Computed values

With DFT-HSE06, we obtain for Si on C's site in 4H-SiC (space group P63mc) (on the quasi-cubic site of C, net spin 1 μB at charge +1 and 0 μB at charge 0) a (+/0) CTL above the VBM of 0.30 eV and a (+/0) CTL below the CBM of 2.84 eV.

With r2SCAN on r2SCAN+rVV10 geometries, we obtain for a surface O atom (bonded to 2 Ga, and to C of the adsorbate; 0.1 Å above the adsorbate-free surface's top heavy atom) beside reacted hexafluoroacetylacetone (enol) (split into C5HF6O2 (on Ga and O) and H (on O)) on adsorbate-free β-Ga2O3(010) (surface coverage 0.73 nm⁻²) (remark: the surface is metastable, as it has a lower form; other products may be lower) an O Bader charge (ground state) of -1.16 e and a final-state partial charge on O from Bader analysis, including the charge of the core hole of -0.72 e.

Calculations on adsorbed NH3 + adsorbed O → adsorbed NH2 + adsorbed OH on Si-terminated CoSi2(111) with harmonic transition-state theory on optB88-vdW//rev-vdW-DF2 (remark: the same calculation in rev-vdW-DF2 missed its lab check on barriers) yield a 300 °C reverse rate constant per site at unit coverages, log10(k/s⁻¹) of 8.1.

Calculations on the reaction SiI3* → SiI2* + I* on Si-terminated TiSi(210) (axes b < c < a) with harmonic transition-state theory on r2SCAN+rVV10//rev-vdW-DF2 (remark: the same calculation in rev-vdW-DF2 missed its lab check on barriers; a bond is so stretched that an adsorbate may be little more than its pieces; further bonds break past the saddle) yield a 300 °C reverse rate constant per site at unit coverages, log10(k/s⁻¹) of 7.8.

Calculations on a C atom (bonded to H and 2 C; one of 3 alike) of intact adsorbed pyridine on pristine GaAs(110) (surface coverage 0.74 nm⁻²) with r2SCAN on r2SCAN+rVV10 geometries yield a C Bader charge (ground state) of 0.03 e and a range (max − min) of C 1s shifts over like atoms in the initial-state approximation of 0.28 eV.

Calculations on CH3CH(CH3)CH3(ads) → CH3CH(CH2)CH3(ads) + H(ads) on Al-terminated γ-TiAl(110) with RPBE//rev-vdW-DF2 yield a TS energy vs. gas-phase reactant of 1.97 eV.

Calculations on interstitial O in amorphous In-Ga-Zn oxide (In:Ga:Zn = 1:3:6) (at a site where it rests at charge 0 as a peroxide ion, with O bonded to Ga at 1.93 Å, Ga at 1.95 Å, and O bonded to Zn at 1.97 Å, Zn at 2.05 Å, Fermi level at the conduction band minimum, against ½O2) with DD-PBE0 (remark: a learned potential made the glass; not checked against measurements, and a related check on crystals missed; a single hole may be bound too weakly; one site in one model; includes a lasting rearrangement of the glass) yield a formation energy in charge state -1 of -0.62 eV.

With rev-vdW-DF2 with HSE06 band edges, we obtain for the Cl_O defect in rhombohedral lanthanum aluminum oxide (each chemical potential set to the energy per atom of the pure element) (remark: not converged with the cell's size; not checked against measurements) a formation energy (E_F = E_g/2) of 4.35 eV and a favoured charge state with the Fermi energy at the middle of the band gap of 1 e.

With unimolecular rate theory on PBE0-D3(BJ), we obtain for gaseous Pt(CH3)2(cod) (10 Pa in 100 Pa of N2, cod: 1,5-cyclooctadiene) (remark: the same calculation in ωB97M-V missed its lab check on main-group rates; faster routes may be missing) a log10 of an upper bound on the summed rates of all one-step unimolecular decomposition channels in s⁻¹ at 100 °C of -12.5, a log10 of an upper bound on the summed rates of all one-step unimolecular decomposition channels in s⁻¹ at 200 °C of -5.6, a log10 of an upper bound on the summed rates of all one-step unimolecular decomposition channels in s⁻¹ at 300 °C of -1.1, a log10 of an upper bound on the summed rates of all one-step unimolecular decomposition channels in s⁻¹ at 400 °C of 2.0 and a T(k_tot,upper = 0.01 s⁻¹) for one-step unimolecular decomposition of 275 °C.

With HSEsol, we obtain for the Va_Zn defect in zincite (zinc monoxide) (most favourable atomic arrangement for each defect charge) (remark: not checked against measurements) a lowest principal value of the elastic dipole tensor for q = -1, E_F = E_VBM (positive = expansive) of 1.2 eV, a median eigenvalue of P_ij for q = -1 and E_F = E_v (positive = lattice expansion) of 1.9 eV and a maximum eigenvalue of the elastic dipole tensor P_ij for q = -1 and E_F = E_VBM (positive = expansive) of 2.0 eV.

With DD-r2SCAN, we obtain for the Ti_Hf–C_O center in monoclinic hafnium dioxide (most favourable atomic arrangement for each defect charge) (remark: its two charges lie on unlike sites or axes; not checked against measurements) a (4+/2+) CTL above the VBM of 2.69 eV, a pressure derivative of the (+4/+2) level position above the valence-band maximum of -20 meV/GPa and a linear pressure coefficient of E_CBM − ε(+4/+2) of 28 meV/GPa.

With transition-state theory on optB88-vdW//r2SCAN+rVV10, we obtain for the reaction Si-H* + RuO4 → Si-(RuO4·H)* on β-Si3N4(0001) with a mixed termination of Si-H at 6.0 nm⁻² and NH at 6.0 nm⁻² (1.50 nm² supercell, gas pressure 10 Pa) (remark: r2SCAN+rVV10 missed its lab check on sticking probabilities; an electron probably moves on adsorption) an Arrhenius activation energy referenced to the adsorbed state at 250 °C of 0.28 eV and a log10 of the surface reaction rate constant relative to the adsorbed state, k in s⁻¹, T = 250 °C of 9.5.